Calculations on CsAgAu2Se2 (C2/m) with r2SCAN+D3(BJ)-ATM yield an energy of formation of -0.5 eV per atom.